Calculated properties

| formula | symmetry | case | theory | volume [Å³ per atom] |
|---|---|---|---|---|
| Cd2Hg2SSeTe2 | No. 38 | - | r2SCAN0 | 30.7 |
| La2P2PdPt | No. 187 | biaxial ε∥ = +2%, (0001) plane | SOGGA | 20.6 |
| GeMn2Pt | No. 123 | -1.2% [100] uniaxial strain | DFT-r2SCAN | 14.9 |
| Ag4La | No. 139 | - | DFT-PBEsol | 21.0 |